At the r²SCAN level, CoC [Pnma] shows a density of states within about 0.2 eV of the Fermi energy of 0.667 states/eV per atom, a spin polarisation of the electronic states near the Fermi level of -38.85 % and a largest single-site spin moment (m_max) of 1.820 μB.

According to PET-OMat-S (machine-learned potential), beta′-NbRu has an arithmetic mean of the Voigt and Reuss shear moduli of 48.85 GPa, an E_VRH of 136.7 GPa, an elastic tensor component C11 of 298.0 GPa, an elastic tensor component C12 of 187.2 GPa, an elastic tensor component C13 of 192.6 GPa and an elastic tensor component C33 of 284.8 GPa.